DFT results

crystal  system  method  remark  result
decomposition Mo(PF3)2* → Mo(PF3)* + PF3* on MoSi2(110) (tetragonal, Mo/Si-terminated)  -  RPBE//rev-vdW-DF2  a ligand is bound by another atom than usual; no saddle was found on the path  forward barrier on the proposed reaction coordinate, measured from the adsorbed reactant 0.08 eV
reaction Al(C2H5)3* → Al(C2H5)2* + C2H5* on Al-terminated γ-TiAl(110) precovered with 17.5 Al per nm²  slab cell with a surface area of 1.37 nm²  RPBE//rev-vdW-DF2  no saddle was found on the path; the top lies below the separated reactants or products  forward barrier on the proposed reaction coordinate, measured from the adsorbed reactant -0.02 eV; maximum energy along the proposed reaction path, relative to the gas-phase reactant 0.07 eV; peak energy shift ΔE_peak vs. the clean surface (proposed path, gas-referenced energies) -0.06 eV
the reaction IrCp(CO)2* → Ir(CO)2* + (Cp)* on Ir(111) precovered with 5.6 NH per nm²  1.61 nm² cell  rev-vdW-DF2  this method missed its lab check on clean surfaces' barriers; the layer rearranges into a lower form than its reference; the layer has a lower arrangement that the search missed; the barrier may be too high, as the path starts above the reactants' lowest state; counts from the reactant's rearranged layer; the top may be too high, as its layer is in a higher form than the reactant's; the search may have missed a lower arrangement of the layer; no saddle was found on the path  forward barrier on the proposed reaction coordinate, measured from the adsorbed reactant 2.62 eV
Al(CH3CH(CH2)CH3)(Cp)(ads) → Al(CH3CH(CH2)CH3)(ads) + Cp(ads) on NiAl(100) (Al termination)  -  RPBE//rev-vdW-DF2  an adsorbate's ring lies on the surface, and has nearly left its metal; no saddle, as the path falls straight to the products  forward barrier on the proposed reaction coordinate, measured from the adsorbed reactant 0.13 eV
O2* → 2 O* on O-precovered Rh(211) (7.5 O/nm²)  slab cell with a surface area of 1.07 nm²  RPBE//rev-vdW-DF2  an adsorbed state may be short-lived; the layer rearranges into a higher form than its reference, and a lower one may exist; no saddle, as the path falls straight to the products  forward barrier on the proposed reaction coordinate, measured from the adsorbed reactant 0.36 eV
MoCl5(ads) → MoCl4(ads) + Cl(ads) on Mo(110) at a Si precoverage of 10.7 nm⁻²  slab cell with a surface area of 1.12 nm²  optB88-vdW//rev-vdW-DF2  the same calculation in rev-vdW-DF2 missed its lab check on clean surfaces' barriers; an adsorbed state may be short-lived; it may split as it lands; no saddle, as the path falls straight to the products  forward barrier on the proposed reaction coordinate, measured from the adsorbed reactant 0.26 eV
dissociation of adsorbed Si3H8 into adsorbed SiH3SiH2SiH2 and H on the I-covered, Si-terminated NbSi2(10-12) surface (5.2 I nm⁻²)  slab cell with a surface area of 1.53 nm²  rev-vdW-DF2  this method missed its lab check on clean surfaces' barriers; an adsorbed state may be short-lived; the surface itself rearranges; the layer rearranges into a higher form than its reference, and a lower one may exist; no saddle, as the path falls straight to the products  forward barrier on the proposed reaction coordinate, measured from the adsorbed reactant 0.09 eV
Al(CH3CH(CH2)CH3)2(EtCp)* → Al(CH3CH(CH2)CH3)2* + (EtCp)* over IrAl(110), Al/Ir termination  -  rev-vdW-DF2  this method missed its lab check; an adsorbate's ring lies on the surface, and has nearly left its metal; no saddle was found on the path  forward barrier on the proposed reaction coordinate, measured from the adsorbed reactant 0.53 eV